DFT results

Calculations on KSr2AsI2 [P-6m2] with PBEsol (remark: without LO-TO splitting) yield a highest phonon wavenumber at q = 0 (without LO–TO splitting) of 176 cm⁻¹.